Computed values

reaction Ni(acac)2* → Ni(CH3C(O)CC(CH3)O)(acac)* + H* on Al/Ni-terminated NiAl(110) precovered with 11.0 H per nm², 1.64 nm² cell, acac: acetylacetonate by RPBE//rev-vdW-DF2 -> E$_{TS}$ relative to the gas-phase reactant 3.22 eV, TS energy shift, covered minus clean surface, gas-referenced 0.80 eV
C (space group Fd-3m), Be on C's site next to Mg on C's site, charge +1, spin 1/2, about Cs symmetry, nucleus: C with 4 C at 1.53 to 1.55 Å, 2.37 Å from the atom with the most spin, mean of 2 alike by PBEsol on HSE06 geometries -> ¹³C isotropic hyperfine parameter a$_{iso}$ 15.8 MHz, axial component b of the carbon-13 hyperfine tensor (A∥ = a + 2b) 3.62 MHz, site spin magnetisation (Voronoi-cell integration) 0.026 electrons